Crystal, Symmetry, System, experiment, Theory, Remark, Result
Cu₂CdSiSe₂Te₂, #42, -0.75% biaxial strain parallel to (100), -, r²SCAN50, -, computed band-gap energy 3.54 eV
Rb₂AgYF₆, #225, -, -, SevenNet-0 (machine-learned potential), -, V/N 20.0 Å^3/atom
ErZrBi, #129, pressure: 1.5 GPa, -, PBEsol, "doubtful: the cells may be in different spin or electronic states, so their differences needn't come from the stated change", total magnetic moment per atom 0.79 μ_B/atom
NaN₃ (sodium azide), #166, -, -, rMS-RPBEl, -, average electron effective mass 1.56 m_e
In₇P₄As₃, #160, R3m atomic arrangement with 29% mixed pairs, -, HSE06, -, formation energy per atom -0.34 eV atom⁻¹
Au₂CuIn, #123, -, -, HSE06, doubtful: it includes the strain energy of another functional's geometry, formation energy per atom -0.12 eV atom⁻¹
FeCo₃Pd, #11, -, -, mBEEF, -, DOS within ~0.2 eV of E_F 0.680 states/eV per atom; degree of spin polarisation around E_F -53.50 %; maximum site-projected spin moment 3.051 Bohr magnetons
stibnite antimony trisulfide, -, "ε_[001] = +1.5%, uniaxial", "unstrained Sb2S3 (Pnma): smallest direct gap = 1.72 eV (single crystal, optical absorption)", sX-LDA, -, computed lowest direct bandgap 1.636 eV